Calculated properties

Task: estimate the DFT (PBEsol) result for WNb4 (C2/m).
Answer: mean density of states in a window of roughly ±0.2 eV centred on EF 1.141 states/eV per atom

Task: estimate the HSE06 hybrid DFT result for InGaAsSb (P4/mmm) (external pressure of 1.5 GPa).
Answer: mean density of states in a window of roughly ±0.2 eV centred on EF 0.438 states/eV per atom and avg. Fermi velocity vF 9.752 10⁵ m/s

Task: estimate the r2SCAN meta-GGA result for Pd4PtNi5 (C2/m) (lattice parameters set to Fe4PtNi5 values).
Answer: mean density of states in a window of roughly ±0.2 eV centred on EF 1.061 states/eV per atom, spin polarisation in the vicinity of the Fermi level -73.31 % and largest atomic spin magnetic moment 0.829 μB

Q: What does HSE06+D3(BJ) give for Ti2SnSe6 (P-31m) (at 2 GPa)?
A: The mean density of states in a window of roughly ±0.2 eV centred on EF is 0.075 states/eV per atom.

Q: What does r2SCAN meta-GGA give for Bi2Se3 (R-3m) (remark: doubtful: the average over energy may be far from the value at the Fermi level itself, and can even change the other way)?
A: The mean density of states in a window of roughly ±0.2 eV centred on EF is 0.201 states/eV per atom.

Task: estimate the r2SCAN meta-GGA result for ScMnPt2 (P4/mmm) (-2.4% biaxial strain in the (001) plane).
Answer: mean density of states in a window of roughly ±0.2 eV centred on EF 0.259 states/eV per atom, avg. Fermi velocity vF 6.162 10⁵ m/s, spin polarisation in the vicinity of the Fermi level -60.84 % and largest atomic spin magnetic moment 3.951 μB

Q: What does r2SCAN meta-GGA give for K2BaIrO5 (Immm) (+0.5% isotropic strain within the (001) plane)?
A: The mean density of states in a window of roughly ±0.2 eV centred on EF is 0.696 states/eV per atom, the E_strained − E_unstrained is 0.416 meV per atom and the average of the two in-plane principal stresses (tension taken as positive) is 1.080 GPa.

Q: What does rSCAN give for Ti4NiGaN2 (P-6m2)?
A: The mean density of states in a window of roughly ±0.2 eV centred on EF is 0.693 states/eV per atom.

Task: estimate the r2SCAN meta-GGA result for Pd6SbTe2 (I4mm) (+1% isotropic strain within the (001) plane).
Answer: mean density of states in a window of roughly ±0.2 eV centred on EF 0.464 states/eV per atom, E_strained − E_unstrained 0.909 meV per atom and average of the two in-plane principal stresses (tension taken as positive) 0.841 GPa

Q: What does DFT (PBEsol) give for TiMn2Fe5 (I4/mmm) ((001) plane strained biaxially by +3%, remaining dimensions unchanged) (remark: doubtful: it relaxed to a cell whose proportions differ from the given one's by over 8%)?
A: The mean density of states in a window of roughly ±0.2 eV centred on EF is 1.083 states/eV per atom, the spin polarisation in the vicinity of the Fermi level is -5.02 %, the largest atomic spin magnetic moment is 1.834 μB, the E_strained − E_unstrained is 27.41 meV per atom and the average of the two in-plane principal stresses (tension taken as positive) is 12.46 GPa.

Q: What does OFR2 give for HfTiCu (P4/nmm) (+1.5% biaxial strain in the (110) plane, other dimensions held)?
A: The mean density of states in a window of roughly ±0.2 eV centred on EF is 0.549 states/eV per atom.

Q: What does LAK give for ScPt5Sb (P4/mmm)?
A: The mean density of states in a window of roughly ±0.2 eV centred on EF is 0.161 states/eV per atom.

Q: What does TPSS give for TiW2Al5 (P4/mmm)?
A: The mean density of states in a window of roughly ±0.2 eV centred on EF is 0.599 states/eV per atom.

Q: What does WC give for InSc2Ni (P4/mmm)?
A: The mean density of states in a window of roughly ±0.2 eV centred on EF is 0.613 states/eV per atom and the avg. Fermi velocity vF is 4.341 10⁵ m/s.

Task: estimate the DFT (PBEsol) result for ZrZnPbAl (Pmmm) ((001) plane strained biaxially by -2.4%, remaining dimensions unchanged).
Answer: mean density of states in a window of roughly ±0.2 eV centred on EF 0.422 states/eV per atom, E_strained − E_unstrained 15.59 meV per atom and average of the two in-plane principal stresses (tension taken as positive) -5.385 GPa

Q: What does HSEsol give for Ti3MoRu3Co (P4mm) ((100) plane strained biaxially by +3%, remaining dimensions unchanged)?
A: The mean density of states in a window of roughly ±0.2 eV centred on EF is 0.282 states/eV per atom, the spin polarisation in the vicinity of the Fermi level is 10.64 % and the largest atomic spin magnetic moment is 2.017 μB.

Task: estimate the HISS result for CuPtNiGa (P4/nmm) (lattice parameters set to PtAuNiGa values).
Answer: mean density of states in a window of roughly ±0.2 eV centred on EF 0.285 states/eV per atom

Q: What does r2SCAN+D3(BJ) give for Y2Pd3ZnSi4 (P-4m2) (-1% biaxial strain in the (001) plane)?
A: The mean density of states in a window of roughly ±0.2 eV centred on EF is 0.291 states/eV per atom and the average of the two in-plane principal stresses (tension taken as positive) is -0.332 GPa.

Task: estimate the HSE06 hybrid DFT result for Cu3AsTe4 (I-42m) (strained +3% in shear between [110] and [001]).
Answer: mean density of states in a window of roughly ±0.2 eV centred on EF 0.134 states/eV per atom

Task: estimate the DFT (PBEsol) result for HfFePtSi2 (I-4m2).
Answer: mean density of states in a window of roughly ±0.2 eV centred on EF 0.439 states/eV per atom, G_VRH 97.59 GPa, Young's modulus (Voigt–Reuss–Hill average) 253.3 GPa, elastic stiffness constant C11 311.5 GPa, elastic stiffness constant C12 157.5 GPa and elastic stiffness constant C13 142.1 GPa

Q: What does r2SCAN+D3(BJ)-ATM give for YCu2Sn2 (P4/nmm)?
A: The mean density of states in a window of roughly ±0.2 eV centred on EF is 0.294 states/eV per atom.

Q: What does rMGGAC give for Pd3SeS5 (R3)?
A: The mean density of states in a window of roughly ±0.2 eV centred on EF is 0.249 states/eV per atom.

Q: What does WC give for Fe3Zn (Immm)?
A: The mean density of states in a window of roughly ±0.2 eV centred on EF is 0.772 states/eV per atom, the avg. Fermi velocity vF is 2.676 10⁵ m/s, the spin polarisation in the vicinity of the Fermi level is 2.31 % and the largest atomic spin magnetic moment is 2.241 μB.

Q: What does DFT (PBEsol) give for Sr2TaO4 (I4/mmm)?
A: The mean density of states in a window of roughly ±0.2 eV centred on EF is 0.347 states/eV per atom.

Task: estimate the PBEsol+SOC result for CrRh3 (Pm-3m).
Answer: mean density of states in a window of roughly ±0.2 eV centred on EF 0.920 states/eV per atom, largest atomic spin magnetic moment 1.674 μB and largest orbital moment magnitude on any atom 0.019 μB

Q: What does DFT (PBEsol) give for HfMn2As2 (I4/mmm) ((110) plane strained biaxially by +1%, remaining dimensions unchanged)?
A: The mean density of states in a window of roughly ±0.2 eV centred on EF is 0.838 states/eV per atom, the E_strained − E_unstrained is 3.676 meV per atom and the average of the two in-plane principal stresses (tension taken as positive) is 3.882 GPa.

Q: What does rSCAN give for Heusler ZrCo2Sn?
A: The mean density of states in a window of roughly ±0.2 eV centred on EF is 0.195 states/eV per atom, the avg. Fermi velocity vF is 5.254 10⁵ m/s, the spin polarisation in the vicinity of the Fermi level is 98.60 % and the largest atomic spin magnetic moment is 1.202 μB.

Task: estimate the HISS+SOC result for AgAu2Pb (Cmc21) (remark: doubtful).
Answer: mean density of states in a window of roughly ±0.2 eV centred on EF 0.255 states/eV per atom

Q: What does PBEsol+SOC give for URhIn (P-62m) (+0.5% biaxial strain in the (0001) plane)?
A: The mean density of states in a window of roughly ±0.2 eV centred on EF is 1.859 states/eV per atom, the largest atomic spin magnetic moment is 1.450 μB and the largest orbital moment magnitude on any atom is 1.974 μB.

Q: What does r2SCAN meta-GGA give for Sn4C2AsSe (P-6m2)?
A: The mean density of states in a window of roughly ±0.2 eV centred on EF is 0.220 states/eV per atom.

Task: estimate the r2SCAN meta-GGA result for Co4Ag3 (R-3m) (uniaxial strain ∥ [11-20]: +1.5%, transverse dimensions constant).
Answer: mean density of states in a window of roughly ±0.2 eV centred on EF 0.626 states/eV per atom, spin polarisation in the vicinity of the Fermi level -58.97 %, largest atomic spin magnetic moment 2.005 μB, E_strained − E_unstrained 2.308 meV per atom and uniaxial stress σ (positive in tension) 3.443 GPa

Task: estimate the r2SCAN+rVV10 result for Co3CuAl4 (P3m1).
Answer: mean density of states in a window of roughly ±0.2 eV centred on EF 0.414 states/eV per atom, spin polarisation in the vicinity of the Fermi level -27.07 % and largest atomic spin magnetic moment 1.837 μB